Simulation summary

With r²SCAN+rVV10, we obtain for RhVS3 (P3) (remark: the magnetic order is undecided) a largest atomic moment of 1.86 μB, a magnetisation of 0.11 T, a size of the spin polarisation at Fermi level of 35 % and a lead of parallel spins over the best other order of -23 meV per magnetic atom.